DFT results

Q: What does DFT-PBEsol give for the band of the Ge-H stretch of GeH bonded to three Si (one mode per cell) at the reacting site before the step H* + H* → H2(g) (at two bonded surface atoms (Si-H and Ge-H)) on hydrogen-covered silicon (110) (cell covering 1.3 square nanometres) (remark: not checked against measurements)?
A: The out-of-plane IR intensity per cell is 12 km/mol.